LDA on r²SCAN+rVV10 geometries predicts that an M-phase (P21/c) HfO₂ (001) film with 6 layers of metal ions and vacuum on both sides (2×1, no adsorbates, 1 La_Hf + 1 F_O / 53 Å², dopants mid-film) (remark: not checked against measurements) has a solution energy (taking up hexagonal La2O3 and HF and giving off monoclinic HfO2 and H2O) of -0.009 eV per La and a magnitude of the change on doping in the vacuum-level step of 0.31 eV. r²SCAN on r²SCAN+rVV10 geometries predicts that a slab model of the orthorhombic Pca21 Hf₀.₅Zr₀.₅O₂ (111) surface (free-standing, 6 cation layers) (polar axis c, Hf and Zr in alternate planes, with 1 × (OH⁻ added on the positive face and H⁺ added on the negative face), doped with 1 La for Hf and 1 interstitial H per 45 Å² cell, dopants in the outermost cation layer at the polarization's negative face) (remark: not checked against measurements) has a solution energy (taking up hexagonal La2O3 and H2O and giving off monoclinic HfO2) of -1.817 eV per La.